Calculated properties

added Co atom in a-As$_{2}$Se$_{3}$, q = +3, ensemble mean over amorphous models, lowest-energy site in each by r²SCAN (remark: a learned potential made the glass; charge or spin leaves the guest in some cells; the guest binds to a flaw of the glass in some cells) -> atoms-in-molecules (AIM) charge on Co 0.65 e, total spin moment M$_{tot}$ 1 μ_B
CoSi$_{2}$(111) (bare, Si-Co-Si termination), surface Co atom (bonded to 7 Si, and to Cl of the adsorbate; 0.5 Å below the adsorbate-free surface's top heavy atom) beside reacted GaCl3 (split into Cl2Ga (on Co and Si) and Cl (on Co and Si)), coverage 0.91 × 10¹⁴ cm⁻² by r2SCAN on r2SCAN+rVV10 geometries (remark: other products may be lower) -> Co Bader charge (ground state) -0.78 e, Bader charge of Co with the core hole (hole charge included) -0.55 e